Computed values

r²SCAN+rVV10 run on Sn2Ge2SeTe3 [Pm], +0.8% axial strain in the [010] direction finished: a-axis lattice constant = 4.651 Å, b = 4.227 Å, c-axis lattice parameter = 11.87 Å, calculated density = 6.007 g/cm^3, average nearest-neighbour interatomic distance = 2.727 Å, shortest center-to-vertex distance in the Ge coordination polyhedron = 2.510 Å
r2SCAN meta-GGA run on intermetallic AuZn2Ga [P4/mmm] finished: a-axis lattice constant = 3.512 Å, c-axis lattice parameter = 5.184 Å, calculated density = 10.32 g/cm^3, average nearest-neighbour interatomic distance = 2.587 Å